{"compound": "CaMg3Mo4O16", "space_group": "C2", "method": "MS2", "remark": "doubtful: it includes the strain energy of another functional's geometry", "E_mix (ref. MgMoO4 and CaMoO4, both P2/c) [meV atom⁻¹]": 27.42}